With DFT-PBEsol, we obtain for Ta_{Ti} (8-fold site) in tetragonal Ti4WRu3 [No. 123] (1/16 substitution) an electronic density of states near the Fermi level (within about 0.4 eV) of 0.537 states/eV per atom. Calculations on monoclinic Zr7TaHg8 [No. 12] (long dopant–dopant distance) with rMS-RPBEl yield an electronic density of states near the Fermi level (within about 0.4 eV) of 0.866 states/eV per atom. With r2SCAN+D4, we obtain for Bi_{Sb} in orthorhombic Cu3SbTe4 [No. 31] (1/4 substitution) an electronic density of states near the Fermi level (within about 0.4 eV) of 0.411 states/eV per atom. With vdW-DF3-opt2, we obtain for monoclinic Zr3TaPt2Ge4 [No. 8] an electronic density of states near the Fermi level (within about 0.4 eV) of 0.502 states/eV per atom. Calculations on Mg2Au3Ag3 [Immm] with DFT (r2SCAN) yield an electronic density of states near the Fermi level (within about 0.4 eV) of 0.264 states/eV per atom. With DFT (LDA), we obtain for As substituting for S (site 1 of 3) in Ti3InS6 [P-3m1] (1 in 18) an electronic density of states near the Fermi level (within about 0.4 eV) of 0.378 states/eV per atom. Calculations on Ru_{Cu}⁰ (site 2 of 4) in tetragonal RuNiCu4Al6 [No. 99] (periodic cell with 48 atoms) with r2SCAN+SOC yield an electronic density of states near the Fermi level (within about 0.4 eV) of 0.242 states/eV per atom. With HISS, we obtain for orthorhombic WTa2Ru5 [No. 42] an electronic density of states near the Fermi level (within about 0.4 eV) of 0.532 states/eV per atom. Calculations on V_{Zn}⁰ (next to 4 Pd and 4 Zn) in cubic HfPdZn2 [No. 216] (periodic cell with 32 atoms) with MGGAC yield an electronic density of states near the Fermi level (within about 0.4 eV) of 0.428 states/eV per atom. With rev-vdW-DF2, we obtain for trigonal Ru11Rh3 [No. 156] an electronic density of states near the Fermi level (within about 0.4 eV) of 0.958 states/eV per atom. Calculations on Ag_{Ge} in β-molybdenum digermanide (1/18 substitution) with DFT-PBEsol yield an electronic density of states near the Fermi level (within about 0.4 eV) of 0.375 states/eV per atom. Calculations on a neutral V vacancy (8-fold site) in V5P3 [P63/mcm] (32-atom cell) with r2SCAN+D3(BJ) yield an electronic density of states near the Fermi level (within about 0.4 eV) of 0.839 states/eV per atom. Calculations on orthorhombic TiCoSi [No. 62] with r2SCAN+rVV10 yield an electronic density of states near the Fermi level (within about 0.4 eV) of 0.712 states/eV per atom. With HSE03, we obtain for Ag_{Ca}⁰ in cubic CaAgCu4 [No. 216] (periodic cell with 24 atoms) an electronic density of states near the Fermi level (within about 0.4 eV) of 0.279 states/eV per atom. With r2SCAN+D3(BJ)-ATM, we obtain for Nb substituting for Ta (4-fold site) in Ta3Si [P1] (1 in 24) an electronic density of states near the Fermi level (within about 0.4 eV) of 0.610 states/eV per atom. With DFT (r2SCAN), we obtain for Pt substituting for Fe in L12 Fe3Ga [Pm-3m] (16.7% Pt) an electronic density of states near the Fermi level (within about 0.4 eV) of 0.519 states/eV per atom, a spin polarization near the Fermi level of -44.75 %, a net spin magnetic moment per cell of 12.81 μB and a largest on-site spin moment of 2.771 μB. Calculations on orthorhombic ZnCu2Ag12 [No. 71] with DFT (r2SCAN) yield an electronic density of states near the Fermi level (within about 0.4 eV) of 0.266 states/eV per atom and a formation energy referenced to the Immm phases of CuAg4 and ZnAg4 of -2.779 meV atom⁻¹. Calculations on tetragonal Mg4Cd4S4Te3Se [No. 139] with r2SCAN+D3(BJ) yield an electronic density of states near the Fermi level (within about 0.4 eV) of 0.102 states/eV per atom. With DFT-PBEsol, we obtain for monoclinic HfPd5Cu2 [No. 12] an electronic density of states near the Fermi level (within about 0.4 eV) of 0.270 states/eV per atom. Calculations on V_{Rh}⁰ (site 2 of 2) in tetragonal FeRh2Co [No. 119] (periodic cell with 32 atoms) with hybrid DFT (HSE06) yield an electronic density of states near the Fermi level (within about 0.4 eV) of 0.501 states/eV per atom, a spin polarization near the Fermi level of -51.40 %, a net spin magnetic moment per cell of 54.25 μB and a largest on-site spin moment of 3.470 μB. With MGGAC, we obtain for tetragonal CaNi4Si2 [No. 140] an electronic density of states near the Fermi level (within about 0.4 eV) of 0.576 states/eV per atom. Calculations on Hf3AlC2 MAX phase [P63/mmc] with DFT-PBEsol yield an electronic density of states near the Fermi level (within about 0.4 eV) of 0.255 states/eV per atom. Calculations on tetragonal Zr4CoP [No. 124] with DFT (r2SCAN) yield an electronic density of states near the Fermi level (within about 0.4 eV) of 0.914 states/eV per atom. Calculations on Pd_{Ag}⁰ (site 3 of 3) in orthorhombic Pd3Ag5 [No. 65] (periodic cell with 32 atoms) with r2SCAN+SOC yield an electronic density of states near the Fermi level (within about 0.4 eV) of 0.406 states/eV per atom. With r2SCAN+rVV10, we obtain for C_{i}⁰ in tetragonal Sc4Ni5Zn [No. 123] (periodic cell with 40 atoms) (remark: doubtful: the cells may differ in a second way, such as a distortion that only some of them made, so their differences needn't come from the stated change) an electronic density of states near the Fermi level (within about 0.4 eV) of 0.559 states/eV per atom. Calculations on V_{Nb}⁰ in tetragonal NbMoO4 [No. 119] (periodic cell with 30 atoms) with HSEsol (remark: doubtful: the run may have ended in a false, metastable or unconverged electronic or spin state) yield an electronic density of states near the Fermi level (within about 0.4 eV) of 0.294 states/eV per atom. With BLYP, we obtain for a neutral Cu vacancy in Mg2IrCu3 [R-3m] (24-atom cell) an electronic density of states near the Fermi level (within about 0.4 eV) of 0.417 states/eV per atom. Calculations on monoclinic BaNb6ZnO9 [No. 8] (close dopant pair) with HSE12s yield an electronic density of states near the Fermi level (within about 0.4 eV) of 0.155 states/eV per atom. With hybrid DFT (HSE06), we obtain for cubic WCr3 [No. 225] (remark: doubtful) an electronic density of states near the Fermi level (within about 0.4 eV) of 0.395 states/eV per atom. With DFT (LDA), we obtain for Sn substituting for Al in MnAl12 [Im-3] (1 in 24) an electronic density of states near the Fermi level (within about 0.4 eV) of 0.314 states/eV per atom. With MS-PBEl, we obtain for orthorhombic Sr2TaNb4CO8 [No. 74] (close dopant pair) an electronic density of states near the Fermi level (within about 0.4 eV) of 0.229 states/eV per atom. Calculations on Ga_{Ge} in hexagonal Ca2PtGe3 [No. 191] (1/12 substitution) with hybrid DFT (HSE06) yield an electronic density of states near the Fermi level (within about 0.4 eV) of 0.248 states/eV per atom.